When a neutral Ti vacancy in TiO2 (Fd-3m) (24-atom cell, O-rich) is calculated with r2SCAN+rVV10, the formation energy is 9.02 eV. We ran LDA on the neutral point defect V(Mo) (site 2 of 3) in monoclinic ordered W0.25Mo0.75STe (Pm, monoclinic) (24-atom cell, from the pure elements) (remark: doubtful: it includes the strain energy of another functional's geometry) and found that its formation energy is 3.73 eV. When a neutral O interstitial in ScNbO4 (P21) (24-atom cell, from the pure elements) is calculated with WC (remark: doubtful: it includes the strain energy of another functional's geometry), the formation energy is -0.05 eV. We ran PET-OMAD-S (machine-learned potential) on the neutral point defect V(Ga) in monoclinic ordered CuGaS0.5Se1.5 (C2, monoclinic) (32-atom cell, from the pure elements) and found that its formation energy is 2.45 eV. When the neutral point defect V(Ga) (site 2 of 5) in triclinic Ga5InN6 (P1, triclinic) (24-atom cell, from the pure elements) is calculated with MACE-MPA-0 (machine-learned potential), the formation energy is 6.85 eV. When the neutral point defect V(O) in sinoite (N2OSi2) (30-atom cell, from the pure elements) is calculated with PBE, the formation energy is 5.49 eV. We ran LDA on the neutral point defect B(i) in monoclinic BGa2P3 (Cc, monoclinic) (36-atom cell, from the pure elements) (remark: doubtful) and found that its formation energy is 3.22 eV. When the neutral point defect V(Al) in tetragonal Al2GaIn3Sb6 (P-4m2, tetragonal) (24-atom cell, from the pure elements) is calculated with PBE, the formation energy is 2.34 eV.